Relaxed structures from a DFT study of F on O's site next to a vacancy of O in Al2O3 (R-3c)

They can include metastable forms and reference structures, such as a clean host or a free molecule. Learned potentials proposed many of the starting structures, and made any amorphous part.

A periodic cell (Al76FO112, charge -1), relaxed in HSE06:
189
Lattice="4.7596 10.9917 -4.3321 7.1393 -9.6178 -4.3321 -11.8989 -1.374 -4.3321" pbc="T T T"
F 0.796 1.186 -11.508
Al -0.103 -0.162 -10.926
Al 0.011 -2.807 -10.586
Al 2.423 1.314 -10.608
Al -2.387 1.371 -10.583
O -3.108 -5.364 -9.763
O 1.647 2.832 -9.764
O -3.111 2.865 -9.754
O -0.925 4.113 -9.751
O -3.109 5.393 -9.751
O -0.921 -4.137 -9.744
O -3.113 -2.857 -9.748
O 1.657 -2.874 -9.739
O -0.747 -1.34 -9.698
O 4.056 -1.285 -9.701
O 1.445 -0.051 -9.651
O -3.307 -0.008 -9.741
O 6.221 -0.001 -9.748
O -0.786 1.211 -9.67
O 4.046 1.263 -9.725
Al -4.747 -5.489 -8.907
Al 0.013 -5.505 -8.906
Al -2.401 -1.39 -8.878
Al 2.394 -1.395 -8.883
Al 7.141 -1.369 -8.907
Al -0.002 2.725 -8.911
Al 4.763 2.749 -8.906
Al -4.755 2.759 -8.909
Al -2.404 6.89 -8.902
Al -4.764 -8.243 -8.442
Al -2.382 -4.132 -8.426
Al 2.384 -4.132 -8.427
Al -4.76 0.006 -8.426
Al 0.017 -0.014 -8.355
Al 4.761 -0.004 -8.415
Al 9.517 -0.01 -8.428
Al -2.37 4.128 -8.428
Al 2.38 4.117 -8.442
Al -4.762 8.371 -8.411
O -6.408 -8.371 -7.577
O -1.685 -8.338 -7.606
O 0.725 -6.769 -7.584
O -4.051 -6.695 -7.566
O -6.229 -5.493 -7.587
O -1.46 -5.501 -7.583
O 3.305 -5.5 -7.585
O -4.038 -4.208 -7.584
O 0.73 -4.243 -7.581
O 5.489 -4.224 -7.594
O -1.663 -2.651 -7.566
O 3.107 -2.65 -7.57
O -6.42 -2.629 -7.582
O 7.868 -2.629 -7.594
O -3.843 -1.369 -7.577
O 5.688 -1.373 -7.572
O 10.442 -1.382 -7.579
O -6.401 -0.109 -7.592
O -1.652 -0.131 -7.555
O 3.115 -0.125 -7.564
O 7.868 -0.113 -7.582
O -4.021 1.489 -7.589
O 0.73 1.486 -7.566
O 5.497 1.487 -7.582
O 10.239 1.46 -7.555
O -1.457 2.748 -7.58
O 3.307 2.749 -7.59
O 8.063 2.746 -7.584
O -6.192 2.762 -7.602
O -4.017 4.017 -7.586
O 0.73 4.007 -7.6
O 5.496 4.012 -7.592
O -6.401 5.603 -7.582
O -1.649 5.615 -7.591
O 3.113 5.612 -7.597
O -3.839 6.889 -7.587
O 0.922 6.876 -7.596
O -6.426 8.124 -7.559
O -1.645 8.133 -7.577
O 0.92 -1.399 -7.539
O -4.025 9.681 -7.445
Al -2.4 -6.884 -6.758
Al -7.129 1.392 -6.765
Al 0.006 5.498 -6.762
Al 4.765 5.5 -6.751
Al -7.141 -6.869 -6.742
Al 2.374 -6.87 -6.744
Al -0.007 -2.767 -6.727
Al 4.762 -2.751 -6.736
Al 9.512 -2.755 -6.742
Al -4.776 -2.737 -6.74
Al -2.379 1.373 -6.735
Al 2.39 1.371 -6.744
Al 7.14 1.37 -6.739
Al -4.739 5.507 -6.749
Al -2.378 9.609 -6.729
Al 2.373 -9.619 -6.264
Al -4.764 -5.486 -6.26
Al -0.009 -5.51 -6.265
Al 4.771 -5.504 -6.273
Al 7.139 -1.375 -6.259
Al -9.503 2.734 -6.318
Al -4.755 2.751 -6.26
Al 0.002 2.752 -6.265
Al 4.764 2.75 -6.264
Al -2.379 6.876 -6.261
Al 2.389 6.878 -6.27
Al 7.139 6.897 -6.255
Al -2.381 -1.376 -6.243
Al 2.377 -1.38 -6.243
Al -7.164 -1.338 -6.248
O 6.29 -8.154 -5.518
O -7.893 0.164 -5.457
O -7.801 2.671 -5.455
O 4.045 4.261 -5.458
O 1.465 5.509 -5.456
O 4.013 -9.743 -5.411
O 1.653 -8.132 -5.418
O -0.927 -6.877 -5.417
O 3.83 -6.859 -5.415
O -3.111 -5.609 -5.414
O 1.645 -5.608 -5.418
O 6.446 -5.602 -5.442
O -5.501 -4.003 -5.418
O -0.729 -4.017 -5.416
O 4.037 -4.018 -5.417
O 1.459 -2.757 -5.404
O -8.069 -2.713 -5.407
O -3.31 -2.744 -5.412
O 6.217 -2.748 -5.416
O -5.499 -1.477 -5.417
O -0.729 -1.495 -5.409
O 4.031 -1.493 -5.41
O -10.26 -1.428 -5.437
O -3.11 0.114 -5.414
O 1.652 0.112 -5.414
O 6.412 0.111 -5.417
O -5.666 1.371 -5.428
O -0.919 1.375 -5.418
O 3.848 1.358 -5.448
O -3.104 2.637 -5.419
O 1.657 2.638 -5.447
O 6.415 2.642 -5.421
O -5.47 4.238 -5.416
O -0.734 4.246 -5.448
O -3.293 5.497 -5.421
O 6.228 5.511 -5.422
O -0.722 6.765 -5.425
O 4.041 6.773 -5.423
O 1.651 8.354 -5.421
O 6.408 8.386 -5.415
O 3.829 9.619 -5.414
Al -9.773 0.512 -5.002
Al 4.744 -8.25 -4.588
Al -2.383 -4.125 -4.578
Al 2.383 -4.126 -4.572
Al -4.764 0.009 -4.576
Al 0.002 -0.002 -4.569
Al 4.761 0.001 -4.571
Al -2.37 4.123 -4.584
Al 2.388 4.133 -4.617
Al 4.772 8.258 -4.572
Al 2.382 -6.866 -4.098
Al -4.765 -2.743 -4.097
Al 0.003 -2.744 -4.088
Al 4.755 -2.744 -4.088
Al -7.18 1.354 -4.112
Al -2.371 1.38 -4.086
Al 2.394 1.395 -4.111
Al -0.005 5.516 -4.126
Al 4.766 5.502 -4.108
O 3.21 2.888 -3.41
O 0.916 4.154 -3.351
O 3.109 -5.379 -3.254
O 0.924 -4.118 -3.25
O -1.652 -2.858 -3.252
O -4.035 -1.26 -3.253
O 0.723 -1.255 -3.254
O -6.223 0 -3.255
O -1.462 -0.015 -3.276
O 3.302 0.015 -3.26
O 0.739 1.278 -3.263
O -1.637 2.882 -3.272
O 3.114 5.398 -3.275
O 3.104 -2.847 -3.243
O -4.025 1.264 -3.247
Al -2.383 -1.369 -2.411
Al 2.366 -1.342 -2.393
Al 0.055 2.791 -2.425
Al -0.016 0.018 -1.917
